Calculated properties

hexagonal lanthana, diffusion of interstitial Sn, path: the lowest for long-range travel within one plane, charge 0
functional: DFT-PBEsol
remark: not checked against measurements
lowest principal value of the saddle's elastic dipole less the ground state's orientation average (positive if it expands the crystal): -9.5 eV
middle principal value of the saddle's elastic dipole less the ground state's orientation average (positive if it expands the crystal): -3.9 eV
highest principal value of the saddle's elastic dipole less the ground state's orientation average (positive if it expands the crystal): 15.3 eV